Computed values

DFT (PBE) gives the (100) surface plane of YTaO4 (yttrium orthotantalate) (space group P2_1, no. 4) (5.1 Å thick film) an ionization potential of 6.78 eV.

DFT (PBE) gives a (110) film of AlCo2Ga (thickness ~8 Å, Sn replacing the outermost Al atoms) a work function of 4.50 eV.

DFT-LDA predicts that Ni3PtSi4 (space group Amm2, no. 38) has a density of states within about 0.4 eV of the Fermi level of 0.276 states/eV per atom.

r2SCAN meta-GGA predicts that zinc-blende tin monocarbide(110) surface (8.9 Å film with H-terminated surfaces) has an ionization potential of 4.67 eV.